First-principles data

Tl₂FeCl₄ (space group P2₁, no. 4)
functional: HSE06
sizes of the largest moments within atomic spheres (Fe): 3.47 μB

RbMnP3O9 (space group R3)
functional: HSE06
sizes of the largest moments within atomic spheres (Mn): 4.30 μB